DFT results

- bond scission of adsorbed BHF2 that gives BF2* and H* on molybdenum (111): harmonic transition-state theory on RPBE//rev-vdW-DF2 (remark: no saddle was found on the path) log10 of the forward rate constant in s⁻¹ (200 °C) 12.4, log10 of the forward rate constant in s⁻¹ (300 °C) 12.7, log10 of the forward rate constant in s⁻¹ (400 °C) 12.9, log10 of the backward rate constant in s⁻¹ (300 °C, per site at unit coverages) 10.4, log10 of the reaction probability per collision from the gas (300 °C) 0.0
- amorphous SiO2 with 4.1 OH per nm², reaction O-[C8H11O2Si]* + HfCp(NMe2)3 → O-Hf(C5H5)(NMe2)2* + [C8H11O2Si]NMe2 (HfCp(NMe2)3 = (cyclopentadienyl)tris(dimethylamido)hafnium) at a full inhibitor layer of trimethoxy(phenyl)silane (bound by SiPh(OMe)3 + H* → SiC8H11O2* + CH4O; 2.1 per nm²), less one molecule per cell,, 1.45 nm² cell, gas at 10 Pa: transition-state theory on HSE06-D3(BJ)//r²SCAN+rVV10 (remark: not checked against measurements; an unconfirmed saddle; one patch of a glass that a learned potential made; the reference layer relaxed to a lower form; the slab has a lower form; with estimated vibrations) log10 of the rate constant of the reaction from the adsorbed state in s⁻¹ (250 °C) -7.6
- aqueous cleavage of the Si-Ge bond of Si(OSiH3)(GeH3)2-GeH3 (a cluster model of SiGe under its native oxide) by F⁻, 3 extra explicit H2O, [etchant] = 1 M, associative pathway: PBE0-D3(BJ)/SMD//B3LYP-D4 (remark: this method missed its lab check; no saddle was found, so a constrained structure stands in for it) Gibbs energy of the second transition state relative to the separated reactants (Si-Ge breaks, 25 °C) 60.0 kJ/mol
- gaseous Ge(CF3), name: (trifluoromethyl)germanium: binary-encounter-Bethe (BEB) theory on Hartree-Fock orbitals with an ωB97M-V threshold (remark: not checked against measurements) total electron-impact ionization cross section at 70 eV 7.29 Å², total electron-impact ionization cross section at 100 eV 7.44 Å², total electron-impact ionization cross section at 200 eV 6.40 Å², total electron-impact ionization cross section at 500 eV 4.06 Å², total electron-impact ionization cross section at 1000 eV 2.55 Å²
- bare (0001) surface of α-Al2O3, surface Al atom (bonded to 3 O, and to S of the adsorbate; 0.3 Å above the adsorbate-free surface's top heavy atom) beside intact adsorbed H2S, surface coverage 0.73 nm⁻²: r²SCAN on r²SCAN+rVV10 geometries (remark: at best metastable, as a reacted form is lower) Bader charge of Al (ground state) 2.45 e, Bader charge of Al (with the core hole, counting its charge) 2.83 e
- adsorbed ethanol on the bare (111) surface of rhodium, molecularly adsorbed at 1.01 per nm²: r²SCAN+rVV10 shortest bond from adsorbate O to surface Rh 2.23 Å, largest change in C-O bond length on adsorption 0.027 Å, largest change in C-H bond length on adsorption 0.012 Å, largest change in O-H bond length on adsorption 0.010 Å
- amorphous In-Ga-Zn-O (In:Ga:Zn = 5:1:3), 8 Ga atoms, undefected host, quenched structure no. 2: r2SCAN meta-GGA (remark: not checked against measurements; a learned potential made the glass) standard deviation over atoms of the initial-state Ga 1s shift 0.31 eV, lowest initial-state Ga 1s binding-energy shift (relative to their mean) -0.54 eV, highest initial-state Ga 1s binding-energy shift (relative to their mean) 0.59 eV
- gas-phase reaction SiF2(CH3)2 → SiF(CH2)(CH3) + HF: PBE0-D3(BJ) (remark: not checked against measurements) reaction enthalpy at 298 K 389.0 kJ/mol, reaction entropy at 298 K and 1 bar 149 J/(mol K)